Calculated properties

compound	space group	theory	result
CrPO₄	Pnma, No. 62	r²SCAN+U	energy separation to the next valence band of the same spin 0.00 eV
CsSrHgF₆	Imma, No. 74	r²SCAN	conduction-band effective mass along c 7.6 m_0; m_e* along a 25 m_0
Hg₂TlF	Pmmn, No. 59	r²SCAN+rVV10	theoretical E_g^dir 0.97 eV; theoretical E_g^SOC 0.18 eV; theoretical lowest direct energy gap with spin–orbit effects 0.87 eV
RbOH	Cmc21	r²SCAN	Rb-site V_zz 2.11 ×10²¹ V/m²; electric field gradient asymmetry η at the rubidium nucleus 0.31; magnitude of the Rb quadrupole coupling constant 6.80 MHz; position of the highest-frequency peak in the rubidium NQR spectrum 3.45 MHz; O-site V_zz 12.3 ×10²¹ V/m²; electric field gradient asymmetry η at the oxygen nucleus 0.04
LaPd₇P₂	I4/mmm, No. 139	r²SCAN	lightness in the CIE L*a*b* color space 74; redness (a*) 0.00; b* 1; C* 1
LaYIr2Ge4	Immm	r²SCAN	minimum iridium–germanium bond distance d_min 2.47 angstrom; minimum yttrium–germanium bond distance d_min 2.97 angstrom; minimum lanthanum–iridium bond distance d_min 3.25 angstrom
TaV₂Au₂	I4/mmm, No. 139	r²SCAN	resistivity–mean free path product along the worst axis 26.4 ×10⁻¹⁶ Ω m²
CaPaAsO₂	I4mm, No. 107	r²SCAN	As 4p orbital occupancy per atom 4.0; DOS-weighted average of E − E_VBM over occupied As 4p states -1.67 eV; O 2p orbital occupancy per atom 4.7; DOS-weighted average of E − E_VBM over occupied O 2p states -5.04 eV
Sr3MgRe2N6	P-3m1	r²SCAN	average Bader volume of Sr 18.4 Å³; average Bader volume of Mg 4.9 Å³; average Bader volume of Re 22.0 Å³; average Bader volume of N 17.3 Å³
RbNdHgTe₃	Cmcm, No. 63	r²SCAN+rVV10	CBM effective mass 0.27 m_0
Mg₅Ga₂Sn₂	Cmce, No. 64	r²SCAN	imaginary part of the interband dielectric function at 0.5 eV 102; imaginary part of the interband dielectric function at 0.75 eV 66; imaginary part of the interband dielectric function at 1 eV 59; imaginary part of the interband dielectric function at 1.25 eV 47; imaginary part of the interband dielectric function at 1.5 eV 48; imaginary part of the interband dielectric function at 2 eV 23
CuCoS₂	R3̄m, No. 166	r²SCAN	K_0 109 GPa